Simulation summary

compound; measured; functional; remark; result
HfMo₂/diamond(111); -; r²SCAN with HSE06 band edges; this method failed its lab check; "electron barrier 4.20 eV; hole barrier 1.10 eV"
YNi₅/3C-SiC(001); -; r²SCAN with HSE06 band edges; this method failed its lab check; "electron barrier 0.42 eV; hole barrier 1.80 eV"
YSb/ZnTe(001); -; r²SCAN with HSE06 band edges; "this method failed a lab check: a barrier's change between two contacts on one III–V crystal; this method failed a lab check: a barrier's change between two nitrides or other such compounds on Si or Ge"; "electron barrier 1.26 eV; hole barrier 0.70 eV"
PdBi₂/AlGaN₂(0001̄); -; r²SCAN with HSE06 band edges; this method failed its lab check; "electron barrier 2.82 eV; hole barrier 1.37 eV"
Ti3SiC2 on AlGaN2(10-10); -; r²SCAN with HSE06 band edges; this method failed its lab check; "electron barrier 1.49 eV; hole barrier 2.69 eV"
HfSi₂/Si(001); HfSi2 on Si: Schottky barrier for electrons 0.55 eV (n-type); r²SCAN with HSE06 band edges; this method failed its lab check; "electron barrier 0.31 eV; hole barrier 0.81 eV"
ZrPd3 on 4H-SiC(000-1); -; r²SCAN with HSE06 band edges; this method failed its lab check; "electron barrier 1.27 eV; hole barrier 1.86 eV"
Mg(0001)/ML GaSe contact; -; r²SCAN+rVV10 with HSE06 band edges; this method failed a lab check: a barrier's change between two contacts, against spectra; "electron barrier 0.572 eV; hole barrier 2.416 eV"
Rh(111)/Ta₃N₅(110); -; r²SCAN+rVV10 with HSE06 band edges; -; electron barrier 0.81 eV
Cr₃Ga/β-Ga₂O₃(001); -; r²SCAN with HSE06 band edges; this method failed its lab check; "electron barrier 0.82 eV; hole barrier 3.37 eV"
hexagonal V₂AlC(0001) on top of cubic GaAs(111)B; -; r²SCAN+rVV10 with HSE06 band edges; this method failed a lab check: a barrier's change between two metals on one substrate; "electron barrier 0.68 eV; hole barrier 0.63 eV"
hexagonal Ti₅Si₃(101̄0) on top of cubic CdTe(110); -; r²SCAN+rVV10 with HSE06 band edges; this method failed a lab check: a barrier's change between two metals on one substrate; "electron barrier 0.17 eV; hole barrier 1.12 eV"
antiperovskite Ti₃AlN(111) on top of trigonal HfSe₂(0001); -; r²SCAN+rVV10 with HSE06 band edges; this method failed a lab check: a barrier's change between two metals on one substrate; "electron barrier 0.17 eV; hole barrier 0.83 eV"
hexagonal Ti₂AlC(0001) on top of chalcopyrite MgGeP₂(110); -; r²SCAN+rVV10 with HSE06 band edges; this method failed a lab check: a barrier's change between two metals on one substrate; "electron barrier 0.63 eV; hole barrier 1.46 eV"
Zr/BP(001); -; r²SCAN with HSE06 band edges; "this method failed a lab check: a barrier's change between two contacts on one III–V crystal; this method failed a lab check: a barrier's change between two nitrides or other such compounds on Si or Ge"; "electron barrier 0.84 eV; hole barrier 1.10 eV"
RhGe on β-Ga2O3(001); -; r²SCAN with HSE06 band edges; this method failed its lab check; "electron barrier 0.89 eV; hole barrier 3.30 eV"
A15 Nb₃Au(100) on top of cubic C(100); -; r²SCAN+rVV10 with HSE06 band edges; this method failed a lab check: a barrier's change between two metals on one substrate; "electron barrier 3.70 eV; hole barrier 1.61 eV"
P4/mbm Ta3B2(100) on Pnnm RuP2(001); -; r²SCAN+rVV10 with HSE06 band edges; this method failed a lab check: a barrier's change between two metals on one substrate; "electron barrier 0.53 eV; hole barrier 0.52 eV"
P63/mmc Sr(10-10) on Fm-3m RbBr(100); -; r²SCAN+rVV10 with HSE06 band edges; this method failed a lab check: a barrier's change between two metals on one substrate; "electron barrier 0.32 eV; hole barrier 5.04 eV"
tetragonal CuMnAs(100) on top of trigonal CaMg₂As₂(0001); -; r²SCAN+rVV10 with HSE06 band edges; this method failed a lab check: a barrier's change between two metals on one substrate; "electron barrier 0.74 eV; hole barrier 1.10 eV"
Ta₅Si₃/Si(001), with interfacial Li; -; r²SCAN with HSE06 band edges; this method failed its lab check; "electron barrier 0.42 eV; hole barrier 0.70 eV"
TiAl/InP(110); -; r²SCAN with HSE06 band edges; "this method failed a lab check: a barrier's change between two contacts on one III–V crystal; this method failed a lab check: a barrier's change between two nitrides or other such compounds on Si or Ge"; "electron barrier 0.24 eV; hole barrier 1.09 eV"
Ti₅Si₃/BP(001); -; r²SCAN with HSE06 band edges; "this method failed a lab check: a barrier's change between two contacts on one III–V crystal; this method failed a lab check: a barrier's change between two nitrides or other such compounds on Si or Ge"; "electron barrier 0.86 eV; hole barrier 1.09 eV"
La3Sn7 on 3C-SiC(001); -; r²SCAN with HSE06 band edges; this method failed its lab check; "electron barrier 0.39 eV; hole barrier 1.83 eV"